Crystal, System, Method, Remark, ΔE_ads relative to the clean surface (positive = weaker adsorption) [eV]
CHOH adsorbed on a Ru(10-15) slab already carrying 2.4 Me-amd per nm², "1.69 nm² cell, Me-amd: N,N'-dimethylacetamidinate", r²SCAN+rVV10//rev-vdW-DF2, the same calculation in rev-vdW-DF2 missed its lab check on clean surfaces; the clean surface's cell may differ in width, 0.08
CHOH adsorbed on Mo(110) precovered with 1.1 PhMe per nm², 1.75 nm² cell, RPBE//rev-vdW-DF2, the same calculation in rev-vdW-DF2 missed its lab check on clean surfaces; an adsorbed state may be short-lived; the clean surface's cell may differ in width, 0.11
Al(CH3)2Cl/Al-terminated RuAl(100) with an F precoverage of 13.0 nm⁻², slab area 1.07 × 10⁻¹⁴ cm² per cell, rev-vdW-DF2, "this method missed its lab check on clean surfaces; the surface itself rearranges; the layer rearranges into a higher form than its reference, and a lower one may exist; an adsorbed state may be short-lived; it binds differently on the clean surface", 0.25
"MoO2Br2/Mo3Si(110) (Si termination, N(CH3)2 precoverage 3.7 nm⁻²)", slab area 1.35 × 10⁻¹⁴ cm² per cell, optB88-vdW//rev-vdW-DF2, "the same calculation in rev-vdW-DF2 missed its lab check on clean surfaces; the layer rearranges into a higher form than its reference, and a lower one may exist; it may split as it lands; the search may have missed a lower arrangement of the layer", 0.72
AlH3(N(CH3)3) adsorbed on Ir(111) precovered with 3.1 acac per nm², "1.61 nm² cell, acac: acetylacetonate", r²SCAN+rVV10//rev-vdW-DF2, "the same calculation in rev-vdW-DF2 missed its lab check on clean surfaces; a bond is so stretched that an adsorbate may be little more than its pieces; the layer rearranges into a higher form than its reference, and a lower one may exist; an adsorbed state may be short-lived; it may split as it lands; the layer has a lower arrangement that the search missed; the search may have missed a lower arrangement of the layer; the clean surface's cell may differ in width", 1.17
CH3CHOH adsorbed on a Rh(111) slab already carrying 2.5 Me-amd per nm², "1.57 nm² cell, Me-amd: N,N'-dimethylacetamidinate", r²SCAN+rVV10//rev-vdW-DF2, the same calculation in rev-vdW-DF2 missed its lab check on clean surfaces; the slab's lower magnetic state isn't used; the clean surface's cell may differ in width, 0.03
Ni(iPr-dad)2 adsorbed on Ni/Si-terminated NiSi(111) precovered with 3.9 CH3 per nm², "1.54 nm² cell, iPr-dad: 1,4-diisopropyl-1,4-diazabutadiene", RPBE//rev-vdW-DF2, the same calculation in rev-vdW-DF2 missed its lab check on clean surfaces; it binds differently on the clean surface, -0.34
Al(C2H5)3 adsorbed on Al-terminated γ-TiAl(110) precovered with 6.6 C2H5 per nm², slab area 1.37 × 10⁻¹⁴ cm² per cell, RPBE//rev-vdW-DF2, the same calculation in rev-vdW-DF2 missed its lab check on clean surfaces; the surface itself rearranges; an adsorbed state may be short-lived; it may split as it lands; may include a further rebuilding of the surface; it binds differently on the clean surface, 0.25
H2 adsorbed on Ru/Si-terminated CsCl-type RuSi(110) precovered with 6.2 P per nm², slab area 0.97 × 10⁻¹⁴ cm² per cell, RPBE//rev-vdW-DF2, the same calculation in rev-vdW-DF2 missed its lab check on clean surfaces; it binds differently on the clean surface, 0.17
Sc(acac)3 adsorbed on Al/Sc-terminated Al3Sc(111) precovered with 10.3 Sc per nm², "2.03 nm² cell, acac: acetylacetonate", RPBE//rev-vdW-DF2, the same calculation in rev-vdW-DF2 missed its lab check on clean surfaces; the surface itself rearranges; it may split as it lands; it binds differently on the clean surface, -7.15
SiH4/Si-terminated NbSi2(10-12) with an I precoverage of 5.2 nm⁻², slab area 1.53 × 10⁻¹⁴ cm² per cell, RPBE//rev-vdW-DF2, "the same calculation in rev-vdW-DF2 missed its lab check on clean surfaces; the layer rearranges into a higher form than its reference, and a lower one may exist; an adsorbed state may be short-lived", 0.53
"TaI5/Al3Ta(110) (Al termination, CH3CH(CH2)CH3 precoverage 3.6 nm⁻²)", slab area 1.4 × 10⁻¹⁴ cm² per cell, rev-vdW-DF2, "this method missed its lab check on clean surfaces; the layer rearranges into a higher form than its reference, and a lower one may exist; an adsorbed state may be short-lived; it binds differently on the clean surface", 2.12